Computed values

| formula | symmetry | system | theory | remark | result |
|---|---|---|---|---|---|
| AlN | P63mc | cleavage fracture along a (10-10) sheet of N_i defects, wurtzite phase, N areal density 1.62 nm⁻², i.e. 1 per 4 in-plane primitive cells, neutral supercell, interlayer spacing of 1.79 Å at the cut, mixed Al and N termination on each side | r2SCAN | - | largest atomic magnetic moment (at a rigid opening of 0.25 Å) 0.45 μB; largest atomic magnetic moment (at a rigid opening of 0.45 Å) 0.45 μB; largest atomic magnetic moment (at a rigid opening of 0.65 Å) 0.45 μB; largest atomic magnetic moment (at a rigid opening of 0.9 Å) 0.45 μB; largest atomic magnetic moment (at a rigid opening of 1.4 Å) 0.44 μB; largest atomic magnetic moment (at a rigid opening of 2.2 Å) 0.44 μB |
| Nb | Im-3m | free-standing [111] NW (diameter 1.73 nm), 37 atoms per unit cell | PBEsol on rescaled r2SCAN geometries | functionals differ widely on its moments; its moments gain little, and may vanish with more k-points | largest atomic magnetic moment 0.00 μB |
| VSi2 | P6222 | unsupported (0001) film with a thickness of 0.21 nm, made, 1 ML thick | r2SCAN | magnetic here, unlike the bulk, perhaps spuriously | largest atomic magnetic moment 2.70 μB; lowest atomic magnetic moment (negative if opposed to the largest) -0.02 μB; net sum of the atomic magnetic moments (per 3-atom cell) 2.66 μB |
| TiN | Fm-3m | unsupported (111) film with a thickness of 0.37 nm, made, 3-layer slab, Ti-terminated on both sides | PBEsol on rescaled r2SCAN geometries | - | largest atomic magnetic moment 0.42 μB; lowest atomic magnetic moment (negative if opposed to the largest) -0.42 μB; net sum of the atomic magnetic moments (per 3-atom cell) 0.00 μB |
| TiSi | Pnma | free-standing [001] NW (diameter 0.82 nm), Ti9Si9 per period, 18 atoms in total | PBEsol on rescaled r2SCAN geometries | - | largest atomic magnetic moment 0.39 μB; lowest atomic magnetic moment (negative if opposed to the largest) -0.06 μB; net sum of the atomic magnetic moments (per 18-atom cell) 0.37 μB |
| Ta | Im-3m | free-standing [111] NW (diameter 0.49 nm), 3 atoms per unit cell | PBEsol on rescaled r2SCAN geometries | functionals differ widely on its moments | largest atomic magnetic moment 0.07 μB; lowest atomic magnetic moment (negative if opposed to the largest) 0.02 μB; net sum of the atomic magnetic moments (per 3-atom cell) 0.11 μB |
| RuAl | Pm-3m | unsupported (110) film with a thickness of 2.95 nm, made, 14 atomic layers thick, top surface covered by an ordered oxygen overlayer at 7.9 atoms nm⁻² | PBEsol on rescaled r2SCAN geometries | functionals differ widely on its moments | largest atomic magnetic moment 0.00 μB |
| Mo2N | I41/amd | free-standing [100] NW (diameter 0.46 nm), Mo4N2 per period, 6 atoms in total | r2SCAN | magnetic here, unlike the bulk, perhaps spuriously; another spin state competes | largest atomic magnetic moment 0.09 μB; lowest atomic magnetic moment (negative if opposed to the largest) -0.01 μB; net sum of the atomic magnetic moments (per 6-atom cell) 0.16 μB |
| Co | Fm-3m | free-standing 0.52 nm thick (100) film, 3 atomic layers | RPBE on rescaled PBEsol geometries | - | largest atomic magnetic moment 1.90 μB; lowest atomic magnetic moment (negative if opposed to the largest) 1.68 μB; net sum of the atomic magnetic moments (per 3-atom cell) 5.48 μB |
| CoAl | Pm-3m | free-standing [111] NW (diameter 0.42 nm), Al3Co3 per period, 6 atoms in total | r2SCAN on rescaled PBEsol geometries | - | largest atomic magnetic moment 1.53 μB; lowest atomic magnetic moment (negative if opposed to the largest) -0.07 μB; net sum of the atomic magnetic moments (per 6-atom cell) 4.37 μB |
| Fe | Im-3m | decohesion at a (110) layer of nickel atoms substituting for iron, Ni areal density 4.55 nm⁻², i.e. 1 per 4 in-plane primitive cells, uncharged cell, interlayer spacing 1.97 Å at the cut | PBEsol | - | largest atomic magnetic moment (at a rigid opening of 2.2 Å) 2.72 μB; largest atomic magnetic moment (rigidly separated, far apart) 2.70 μB |
| Ru | P63/mmc | unsupported (10-10) film with a thickness of 1.17 nm, made, 10-layer slab, Ru-terminated on both sides with an as-cut outer interlayer spacing of 0.78 Å, ordered N adlayer on the top surface at 8.7 atoms/nm² | PBEsol on rescaled r2SCAN geometries | functionals differ widely on its moments | largest atomic magnetic moment 0.17 μB; lowest atomic magnetic moment (negative if opposed to the largest) 0.00 μB; net sum of the atomic magnetic moments (per 11-atom cell) 0.24 μB |
| CoSi | P213 | unsupported (110) film with a thickness of 0.62 nm, made, slab of 12 atomic layers with two silicon-terminated surfaces, each cleaved 0.58 Å above the subsurface Co/Si layer | RPBE on rescaled r2SCAN geometries | functionals differ widely on its moments | largest atomic magnetic moment 0.62 μB; lowest atomic magnetic moment (negative if opposed to the largest) -0.01 μB; net sum of the atomic magnetic moments (per 16-atom cell) 2.44 μB |
| Rh | Fm-3m | cleavage fracture along a (111) sheet of N_i defects, N areal density 4.0 nm⁻², i.e. 1 per 4 in-plane primitive cells, uncharged cell, interlayer spacing 2.19 Å at the cut | r2SCAN | - | largest atomic magnetic moment (at a rigid opening of 0.9 Å) 0.30 μB; largest atomic magnetic moment (at a rigid opening of 1.4 Å) 0.47 μB; largest atomic magnetic moment (at a rigid opening of 2.2 Å) 0.52 μB; largest atomic magnetic moment (rigidly separated, far apart) 0.57 μB |
| Cu | Fm-3m | free-standing 1.24 nm thick (111) film, 6 atomic layers, with 9 O atoms/nm² adsorbed in an ordered layer on the top face | PBEsol on rescaled r2SCAN geometries | functionals differ widely on its moments | largest atomic magnetic moment 0.00 μB |
| TiAl | P4/mmm | unsupported (111) film with a thickness of 0.46 nm, made, slab of 2 atomic layers, Miller indices based on the 4-atom cell | RPBE on rescaled r2SCAN geometries | a lower magnetic state may have been missed | largest atomic magnetic moment 0.95 μB; lowest atomic magnetic moment (negative if opposed to the largest) 0.00 μB; net sum of the atomic magnetic moments (per 4-atom cell) 1.90 μB |
| TaAs | I41md | unsupported (001) film with a thickness of 1.17 nm, made, Ta-terminated upper face, dissimilar lower face, 8 atomic layers | r2SCAN | a lower magnetic state may have been missed; magnetic here, unlike the bulk, perhaps spuriously | largest atomic magnetic moment 0.83 μB; lowest atomic magnetic moment (negative if opposed to the largest) -0.03 μB; net sum of the atomic magnetic moments (per 8-atom cell) 0.88 μB |
| NbAs | I41md | free-standing 1.21 nm thick (100) film, 7 atomic layers | RPBE on rescaled r2SCAN geometries | functionals differ widely on its moments | largest atomic magnetic moment 0.31 μB; lowest atomic magnetic moment (negative if opposed to the largest) -0.05 μB; net sum of the atomic magnetic moments (per 28-atom cell) 0.67 μB |
| WSi2 | I4/mmm | free-standing [001] NW (diameter 0.44 nm), W3Si6 per period, 9 atoms in total | PBEsol on rescaled r2SCAN geometries | partly reconstructed from the ideal cut | largest atomic magnetic moment 0.36 μB; lowest atomic magnetic moment (negative if opposed to the largest) -0.01 μB; net sum of the atomic magnetic moments (per 9-atom cell) 0.63 μB |
| NbP | I41md | free-standing [100] NW (diameter 1.21 nm), Nb12P12 per period, 24 atoms in total | PBEsol on rescaled r2SCAN geometries | - | largest atomic magnetic moment 0.48 μB; lowest atomic magnetic moment (negative if opposed to the largest) -0.11 μB; net sum of the atomic magnetic moments (per 24-atom cell) 1.14 μB |
| Ir | Fm-3m | free-standing [100] NW (diameter 0.65 nm), 9 atoms per unit cell | r2SCAN | magnetic here, unlike the bulk, perhaps spuriously; functionals differ widely on its moments; its moments gain little, and may vanish with more k-points; a lower magnetic state may have been missed | largest atomic magnetic moment 0.88 μB; lowest atomic magnetic moment (negative if opposed to the largest) -0.51 μB; net sum of the atomic magnetic moments (per 9-atom cell) 2.33 μB |
| Mo | Im-3m | free-standing [111] NW (diameter 0.86 nm), 10 atoms per unit cell | PBEsol on rescaled r2SCAN geometries | functionals differ widely on its moments | largest atomic magnetic moment 0.00 μB |
| Pt | Fm-3m | free-standing 0.42 nm thick (110) film, 3 atomic layers | RPBE on rescaled PBEsol geometries | - | largest atomic magnetic moment 0.53 μB; lowest atomic magnetic moment (negative if opposed to the largest) 0.21 μB; net sum of the atomic magnetic moments (per 3-atom cell) 1.27 μB |
| RhAl | Pm-3m | free-standing 3.13 nm thick (100) film, 21 atomic layers, both faces Al-terminated | RPBE on rescaled r2SCAN geometries | - | largest atomic magnetic moment 0.21 μB; lowest atomic magnetic moment (negative if opposed to the largest) -0.21 μB; net sum of the atomic magnetic moments (per 21-atom cell) 0.00 μB |
| SiC | P63mc | mode I cleavage on (10-11), 4H polytype, cleaved between atomic layers 0.48 Å apart, giving one Si-terminated and one C-terminated surface | r2SCAN | - | largest atomic magnetic moment (at a rigid opening of 1.05 Å) 0.21 μB; largest atomic magnetic moment (at a rigid opening of 1.4 Å) 0.41 μB; largest atomic magnetic moment (at a rigid opening of 1.9 Å) 0.68 μB; largest atomic magnetic moment (at a rigid opening of 2.6 Å) 0.85 μB; largest atomic magnetic moment (at a rigid opening of 3.6 Å) 0.89 μB |
| RuSi | Pm-3m | free-standing [110] NW (diameter 0.55 nm), Ru4Si4 per period, 8 atoms in total | PBEsol on rescaled r2SCAN geometries | - | largest atomic magnetic moment 0.52 μB; lowest atomic magnetic moment (negative if opposed to the largest) -0.01 μB; net sum of the atomic magnetic moments (per 8-atom cell) 1.34 μB |
| IrAl | Pm-3m | free-standing [110] NW (diameter 0.49 nm), Al3Ir3 per period, 6 atoms in total | r2SCAN | magnetic here, unlike the bulk, perhaps spuriously; functionals differ widely on its moments; its moments gain little, and may vanish with more k-points | largest atomic magnetic moment 0.10 μB; lowest atomic magnetic moment (negative if opposed to the largest) -0.02 μB; net sum of the atomic magnetic moments (per 6-atom cell) 0.12 μB |
| NbSi2 | P6222 | free-standing 0.22 nm thick (0001) film, 1 atomic layer | PBEsol on rescaled r2SCAN geometries | another spin state competes | largest atomic magnetic moment 1.14 μB; lowest atomic magnetic moment (negative if opposed to the largest) 0.00 μB; net sum of the atomic magnetic moments (per 3-atom cell) 1.14 μB |
| TaN | P-6m2 | unsupported (0001) film with a thickness of 0.43 nm, made, 3-layer slab, Ta-terminated on both sides | RPBE on rescaled r2SCAN geometries | functionals differ widely on its moments | largest atomic magnetic moment 0.11 μB; lowest atomic magnetic moment (negative if opposed to the largest) 0.00 μB; net sum of the atomic magnetic moments (per 3-atom cell) 0.22 μB |
| CoSi2 | Fm-3m | free-standing [110] NW (diameter 1.32 nm), Co14Si27 per period, 41 atoms in total | PBEsol on rescaled r2SCAN geometries | functionals differ widely on its moments; its moments gain little, and may vanish with more k-points | largest atomic magnetic moment 0.00 μB |
| WC | P-6m2 | free-standing 1.09 nm diameter [2-1-10] nanowire, 26 atoms per repeat, as W13C13 | r2SCAN | magnetic here, unlike the bulk, perhaps spuriously; functionals differ widely on its moments; its moments gain little, and may vanish with more k-points; another spin state competes | largest atomic magnetic moment 0.22 μB; lowest atomic magnetic moment (negative if opposed to the largest) -0.06 μB; net sum of the atomic magnetic moments (per 26-atom cell) 0.35 μB |